Calculated properties

1. Hf4NiSi [P4/mcc], V_Hf^{0}, simulation box of 24 atoms: HSE06 hybrid DFT electronic density of states near the Fermi level (within about 0.4 eV) 0.673 states/eV per atom
2. VCrPd14 [P4/mmm], neutral Pd vacancy (site 5 of 5), 32-atom cell: DFT (PBEsol) (remark: doubtful) electronic density of states near the Fermi level (within about 0.4 eV) 1.193 states/eV per atom, spin polarization near the Fermi level 8.73 %, cell spin magnetic moment 4.024 μ_B, maximum local spin moment 2.699 μ_B
3. CoPdZrSi2 [F222]: MS-B86bl electronic density of states near the Fermi level (within about 0.4 eV) 0.589 states/eV per atom, E_mix (ref. Co2ZrSi2 and Pd2ZrSi2, both I4/mmm) 62.51 meV atom⁻¹
4. ordered Sn0.25Ge0.625Si0.125 [Pm]: r2SCAN meta-GGA electronic density of states near the Fermi level (within about 0.4 eV) 0.046 states/eV per atom
5. K2LaRuO6 [Fm-3m], Ba substituting for K, 1 in 6: LAK electronic density of states near the Fermi level (within about 0.4 eV) 0.559 states/eV per atom
6. Ta2CuAl5 [P4/mmm], V_Al^{0} (next to 6 Al, 2 Cu and 4 Ta), simulation box of 32 atoms: DFT (PBEsol) electronic density of states near the Fermi level (within about 0.4 eV) 0.526 states/eV per atom
7. ScFe6Sn6 [P6/mmm], Ga_Sn (site 3 of 3), 1/18 substitution: DFT (PBEsol) electronic density of states near the Fermi level (within about 0.4 eV) 0.823 states/eV per atom, spin polarization near the Fermi level -27.04 %, cell spin magnetic moment 35.05 μ_B, maximum local spin moment 2.119 μ_B
8. CoTeS2 [R-3m]: MS-PBEl electronic density of states near the Fermi level (within about 0.4 eV) 0.385 states/eV per atom
9. Ca2Zn4InGa3 [C222], Li_Zn (site 1 of 3), 1/12 substitution: DFT (PBEsol) electronic density of states near the Fermi level (within about 0.4 eV) 0.355 states/eV per atom
10. Sc2V2GeSi [P4mm], As_Ge, 1/4 substitution: r2SCAN meta-GGA electronic density of states near the Fermi level (within about 0.4 eV) 0.600 states/eV per atom, spin polarization near the Fermi level 3.71 %, cell spin magnetic moment 4.934 μ_B, maximum local spin moment 0.285 μ_B
11. Lu5Si3 [P6_3/mcm], V_Lu^{0} (8-fold site), simulation box of 32 atoms: r2SCAN+D3(BJ)+SOC electronic density of states near the Fermi level (within about 0.4 eV) 0.426 states/eV per atom
12. AgIn4SbSe8 [R3m], Sb_In^{0} (4-fold site), simulation box of 28 atoms: r2SCAN+SOC electronic density of states near the Fermi level (within about 0.4 eV) 0.045 states/eV per atom
13. Ca2Pt4Al3Si [P-4m2]: r2SCAN meta-GGA electronic density of states near the Fermi level (within about 0.4 eV) 0.452 states/eV per atom
14. TaSi4C5 [P3m1], Bi_Ta, 1/4 substitution: DFT (PBEsol) electronic density of states near the Fermi level (within about 0.4 eV) 0.178 states/eV per atom
15. La3ZnO6 [Cmc21], neutral La vacancy (site 1 of 2), 40-atom cell: DFT (PBEsol) electronic density of states near the Fermi level (within about 0.4 eV) 0.929 states/eV per atom
16. SrNiSn3 [I4mm], Ca_Sr, 1/5 substitution: DFT (PBEsol) electronic density of states near the Fermi level (within about 0.4 eV) 0.352 states/eV per atom